Task: estimate the HSE06 on r²SCAN geometries result for an O atom (bonded to 1 Ga and 3 Zn; 3.48 Å from the defect) at interstitial H (charge -1; as a hydroxyl; nearest metals Ga at 2.4 Å, Zn at 2.6 Å, Zn at 2.7 Å, Zn at 3.1 Å and Ga at 3.2 Å) in amorphous Ga-Zn oxide (Ga:Zn = 2:1) (remark: such values missed their lab check; a learned potential made the glass; metals trap two of the electrons).
Answer: ¹⁷O C_Q -1.60 MHz

Q: What does DD-r²SCAN give for the C_O defect in hexagonal lanthanum sesquioxide (space group P3̄m1) (net magnetization 1 μB (q = +3), 2 μB (q = +2), metastable geometry for q = +2) (remark: one charge is never the lowest (negative U); such barriers missed their lab check, and real ones can be far lower)?
A: The Marcus barrier for electron capture in charge state +3 is 0.03 eV.

Q: What does DD-PBE0 on HSE06 geometries give for N on O's site next to Zn on Al's site in α-Al2O3 (space group R-3c) (charge -1, spin 1/2, about C1 symmetry, nucleus: N with 3 Al at 1.86 to 1.94 Å and 1 Zn at 2.20 Å, part of the defect and with the most spin)?
A: The isotropic hyperfine parameter A_iso of ¹⁴N is 20.6 MHz, the dipolar hyperfine coupling T of ¹⁴N (A∥ = A_iso + 2T) is 37.9 MHz, the quadrupolar coupling constant C_Q for nitrogen-14 is 6.33 MHz and the atomic spin population (Voronoi partitioning) is 0.815 electrons.

Task: estimate the HSE06 result for the Hf_Ga defect in gallium monoarsenide (GaAs) (charge 0, spin 1/2, about D2 symmetry, nucleus: Ga with 4 As at 2.44 to 2.45 Å, 8.04 Å from the atom with the most spin, mean of 4 alike) (remark: the isotropic part lacks core polarization).
Answer: ⁶⁹Ga isotropic hyperfine coupling 9.94 MHz and ⁶⁹Ga anisotropic hyperfine parameter b (A∥ = a + 2b) 0.36 MHz